Simulation summary

Q: What does r2SCAN give for a pair made of a vacancy on the O sublattice and substitutional Ca on the Zr site in m-zirconium oxide (charge 0, on the O site with 3 Zr at 2.05 to 2.16 Å, atom: Zr with 6 O at 2.03 to 2.16 Å, 2.3 Å from the defect)?
A: The net Bader charge on Zr in the ground state is 2.62 e and the change in Zr Bader charge relative to the perfect crystal is -0.04 e.